First-principles data

Q: What does r2SCAN meta-GGA give for CdZn$_{2}$MgTe$_{4}$ [Pm, monoclinic]?
A: The lowest optical phonon at the zone centre (negative if imaginary) is 38.42 cm⁻¹.

Q: What does SevenNet-l3i5 (machine-learned potential) give for SnIn$_{2}$SrO$_{6}$ [R3, rhombohedral]?
A: The lowest optical phonon at the zone centre (negative if imaginary) is 108.2 cm⁻¹.

Task: estimate the PET-OMat-S (machine-learned potential) result for SnHf$_{2}$ [P6$_{3}$/mmc, hexagonal].
Answer: lowest optical phonon at the zone centre (negative if imaginary) 43.67 cm⁻¹

Q: What does PET-OMat-S+D3(BJ) (machine-learned potential) give for In2Al2N3P [Cm]?
A: The lowest optical phonon at the zone centre (negative if imaginary) is 83.67 cm⁻¹.

Q: What does DFT (PBEsol) give for Ga$_{4}$Ti$_{2}$Lu [I4/mmm, tetragonal]?
A: The lowest optical phonon at the zone centre (negative if imaginary) is 81.85 cm⁻¹.

Q: What does DFT (PBEsol) give for VTaW$_{2}$C$_{2}$ [Cm, monoclinic]?
A: The lowest optical phonon at the zone centre (negative if imaginary) is 120.9 cm⁻¹, the electron-phonon coupling constant λ is 0.488 and the electrons' mean free path at 300 K is 4.678 nm.

Q: What does DFT (PBEsol) give for MoN$_{2}$ [P6$_{3}$/mmc, hexagonal]?
A: The lowest optical phonon at the zone centre (negative if imaginary) is 161.8 cm⁻¹, the mean lattice thermal conductivity at 300 K is 126.6 W/(m K), the lattice thermal conductivity across the c axis at 300 K is 119.7 W/(m K), the lattice thermal conductivity along the c axis at 300 K is 140.2 W/(m K) and the mean lattice thermal conductivity at 300 K with a single isotope of each element is 178.3 W/(m K).

Q: What does PET-OMAD-S (machine-learned potential) give for Ga2SbS4 [I4/m]?
A: The lowest optical phonon at the zone centre (negative if imaginary) is -79.28 cm⁻¹.

Q: What does DFT (PBEsol) give for Ca3W2N6 [I4/mmm] (-3.6% biaxial strain in the (001) plane)?
A: The lowest optical phonon at the zone centre (negative if imaginary) is 74.50 cm⁻¹.

Task: estimate the MACE-MPA-0 (machine-learned potential) result for Zn2PtO4 [Cmmm].
Answer: lowest optical phonon at the zone centre (negative if imaginary) 43.58 cm⁻¹

Q: What does GAM give for 2H-AlAgO$_{2}$ ((11$\bar{2}$0) in-plane biaxial strain of +0.75%)?
A: The lowest optical phonon at the zone centre (negative if imaginary) is 47.68 cm⁻¹, the mean electronic relative permittivity is 5.360 and the long-wavelength refractive index (mean over directions) is 2.315.

Q: What does MACE-MPA-0 (machine-learned potential) give for Ga$_{5}$N$_{2}$P$_{2}$As [R3m, rhombohedral] (using the Al$_{5}$N$_{2}$P$_{2}$As cell parameters)?
A: The lowest optical phonon at the zone centre (negative if imaginary) is 47.52 cm⁻¹.